{"compound": "OH-terminated m-HfO₂(001) (7.6 bridging OH nm⁻²)", "system": "surface Hf atom (bonded to 6 O and H; 1.1 Å below the adsorbate-free surface's top heavy atom) beside reacted B2H6 (rearranged), coverage 0.95 per nm²", "method": "r²SCAN+rVV10", "remark": "other products may be lower", "shortest bond length Hf-O [Å]": 2.05, "longest bond length Hf-O [Å]": 2.22, "bond length Hf-H [Å]": 2.14}